DFT results

GGA-PBEsol predicts that NaTlS2 (C2/m) has an a-axis lattice constant of 6.750 angstrom, a unit cell dimension b of 3.895 angstrom, a c-axis length of 7.034 angstrom, a calculated density of 5.525 g/cm3, a mean distance to the closest neighbouring atom of 2.755 angstrom and a mean interatomic distance between sodium and its 6 nearest neighbouring atoms of 2.894 angstrom.